[DFT (r2SCAN)] wurtzite AlN (P63mc), O on N's site next to Y on Al's site, charge -1, C1 but nearly Cs symmetry: average distance between the defect O atom and 2 neighboring Al atoms = 1.767 Å, net μ_spin = 0 Bohr magnetons